| compound | system | method | remark | vertical level above valence band of amorphous Y2O3 (charge +2 to +1) [eV] | relaxation energy after the vertical transition (charge +2 to +1) [eV] | vertical level above valence band of amorphous Y2O3 (charge +1 to +2) [eV] | relaxation energy after the vertical transition (charge +1 to +2) [eV] | mass-weighted displacement ΔQ between the charge states (+2/+1) [amu^½ Å] |
|---|---|---|---|---|---|---|---|---|
| an O vacancy near the interface of amorphous Y2O3 on amorphous SiO2 | 4.3 Å into the amorphous Y2O3 from interface 1, at a site bonded to 3 Y | HSE06 hybrid DFT | one site in one model; a lower structure may be missing; this method missed its lab check | 4.83 | 1.10 | 2.52 | 1.21 | 4.0 |